At the rVV10 level, a sheet of Zr4Se3Te5 (Pm) (1 layer) shows a mean density of states in a window of roughly ±0.2 eV centred on EF of 0.238 states/eV per atom.
According to SevenNet-0 (machine-learned potential), MgCa4Te5 (Immm, No. 71) has a cell volume per atom of 31.7 Å3/atom.
According to PBEsol, RuBa2NaO6 (Fm-3m, No. 225) has a c44 of 40.95 GPa, a maximum site-projected spin moment of 0.217 Bohr magnetons, a VRH Poisson's ratio of 0.280, a polycrystalline longitudinal sound velocity of 5.123 km/s, a transverse sound velocity vt of the polycrystalline aggregate of 2.832 km/s and a Debye characteristic temperature from elastic data of 392.5 K.
According to PBEsol, a (110)-oriented GaSrBa2 surface (P4/mmm, No. 123) (5.8 Å film) has a γ_surf of 0.43 J/m^2.
At the PBEsol level, Sc2In3N5 (R3m) shows a wavenumber of the lowest-lying optical phonon at the Brillouin zone centre (negative if imaginary) of 48.92 1/cm.
At the r2SCAN level, Ta5W2CN6 (P3m1) shows a unit-cell parameter a of 2.938 Å and a lattice parameter c of 20.04 Å.
According to PBEsol, MnTi4Se8 (F-43m, No. 216) has a unit-cell parameter a of 10.37 Å, a ρ of 5.238 g/cc, an average nearest-neighbor distance ⟨dNN⟩ of 2.466 Å and a shortest interatomic distance of 2.398 Å.
At the BLYP level, a (110)-oriented ZnSrBaP2 surface (Cmc2_1, No. 36) (8.2 Å film) shows an IP of 1.93 eV.
At the r2SCAN level, Zn substituting for Al (site 4 of 4) in Al4Ga3InN8 (P3m1, No. 156) (1 in 12) shows an energy of substitution of 4.52 eV.
According to r²SCAN+SOC, a neutral Mo-on-Pd antisite (5-fold site) in MoPd2Ge3 (Pmc21) (24-atom cell) has a mean density of states in a window of roughly ±0.4 eV centred on EF of 0.395 states/eV per atom.
According to r2SCAN, the (10-10) surface of Mg3IrGa3Ge2 (P-62m) (5.9 Å film) has a γ_surf of 0.88 J/m^2.
According to PBEsol, Au substituting for Sn in Cu3Au-type SnPd3 (12.5% Au) (remark: doubtful) has a net μ_spin per cell of 0.206 Bohr magnetons and a maximum site-projected spin moment of 0.009 Bohr magnetons.
According to PBEsol+DMFT, a (100) surface slab of RuWV (about 8 Å thick, with Os for the outermost Ru) has a maximum PM-phase persistent d-shell moment of 0.301 Bohr magnetons, a largest instantaneous d-electron local moment of 1.895 Bohr magnetons and a mass enhancement factor of 1.138.
According to HSE06, Cu2AgCa2 (C2/c, No. 15) has a mean density of states in a window of roughly ±0.2 eV centred on EF of 0.346 states/eV per atom.
According to r²SCAN+SOC, PdAuAg6 (P-6m2) has a mean density of states in a window of roughly ±0.4 eV centred on EF of 0.251 states/eV per atom.
According to HSE06+D3(BJ), Ga5AlTe6 (Cm, No. 8) (remark: doubtful: the k-mesh, or the interpolation on it, may be too coarse) has a polycrystalline shear modulus in the Voigt-Reuss-Hill approximation of 22.18 GPa and a modulus of elasticity (Hill average) of 54.34 GPa.